DFT results

HSE06 on r2SCAN geometries (VASP) run on GaAs (space group #216), H interstitial at an extrinsic (111) SF, charge +1, relative to its lowest site in the bulk on the polar fault's lower-energy side (remark: not checked against measurements; uncertain by about 0.005 eV from the potential step across the fault) finished: site energy at 1.6 Å from the fault center toward the cation face, next to 1 As = -0.008 eV, site energy at 3.4 Å from the fault center toward the cation face, next to 1 As = -0.050 eV
HSE06 on r2SCAN geometries (VASP) run on SiC (space group #186), substitutional Ga on the Si site at the (4,4) quadruple Shockley stacking fault on the (0001) plane, 4H polytype, Zhdanov numbers counted towards the Si face, charge -1, relative to its hexagonal site in the bulk on the polar fault's lower-energy side (remark: not checked against measurements; uncertain by about 0.01 eV from the potential step across the fault) finished: site energy at 0.9 Å from the fault center toward the anion face (hexagonal stacking) = 0.129 eV, relative energy of the site with local cubic stacking 1.6 Å from the fault midplane on the cation-face side = 0.189 eV
PBEsol on rescaled r2SCAN geometries (VASP) run on Al (space group Fm-3m), Pd on Al's site at the coherent twin boundary on (111), relative to its site in the bulk (remark: not checked against measurements) finished: site energy at 0.0 Å from the fault center (hexagonal stacking) = 0.017 eV, relative energy of the site with local cubic stacking at a distance of 2.3 Å from the middle of the fault = 0.084 eV, relative energy of the site with local cubic stacking at a distance of 4.6 Å from the middle of the fault = -0.021 eV
r2SCAN (VASP) run on Ge (space group #194), interstitial Cu at the I3 (T2) stacking fault on (0001), charge +1, relative to its lowest site in the bulk (remark: not checked against measurements; the reference site may not be converged) finished: E_seg (4.9 Å from the fault midplane, coordinated by 6 Ge) = 0.065 eV, site energy at 13.2 Å from the fault center with 6 Ge neighbors (lower of 2 distinct values) = 0.072 eV, site energy at 13.2 Å from the fault center with 6 Ge neighbors (higher of 2 distinct values) = 0.264 eV
PBEsol on rescaled r2SCAN geometries (VASP) run on Si (space group #194), interstitial Na at the I3 (T2) stacking fault on (0001), charge +1, relative to its lowest site in the bulk (remark: not checked against measurements) finished: E_seg (0.0 Å from the fault midplane, coordinated by 6 Si) = 0.009 eV
HSE06 on r2SCAN geometries (VASP) run on GaP (space group #216), Cd_Ga at the (110) APB, after sliding sideways from the ideal structure, charge -1, relative to its site in the bulk (remark: not checked against measurements; the reference site may not be converged) finished: E_site at d = 0.9 Å from the fault center (neighbors: 3 P, 1 Ga) = 0.264 eV, E_seg (2.9 Å from the fault midplane, coordinated by 4 P) = -0.163 eV